{"formula": "zirconium rhenium silicide (ZrReSi)", "sg": "P4/nmm, No. 129", "xc": "r²SCAN", "remark": "the magnetic order is undecided", "net magnetization [μB per atom]": 0.10}
{"formula": "magnesium chromium titanium nitride (Mg₃CrTi₂N₆)", "sg": "P2/c, No. 13", "xc": "GGA-PBEsol", "net magnetization [μB per atom]": 0.00}
{"formula": "TaRu16Si15", "sg": "Pmmm", "xc": "r²SCAN", "net magnetization [μB per atom]": 0.00}
{"formula": "copper oxide (Cu₄O)", "sg": "P6₃/mmc, No. 194", "xc": "r²SCAN", "remark": "the magnetic order is undecided", "net magnetization [μB per atom]": 0.00}
{"formula": "Al3 Cs3 F18 Na2 Ti1", "sg": "Cm, No. 8", "xc": "r²SCAN", "net magnetization [μB per atom]": 0.00}
{"formula": "intermetallic Zr₂Ta₈Mn₉", "sg": "I4/mmm, No. 139", "xc": "r²SCAN", "net magnetization [μB per atom]": 0.00}
{"formula": "intermetallic NbWMn₆", "sg": "P4/nmm, No. 129", "xc": "r²SCAN", "net magnetization [μB per atom]": 0.00}
{"formula": "samarium bismuth molybdenum oxide (SmBiMoO₅)", "sg": "P1̄, No. 2", "xc": "r2SCAN+rVV10", "remark": "4f moments left out", "net magnetization [μB per atom]": 0.01}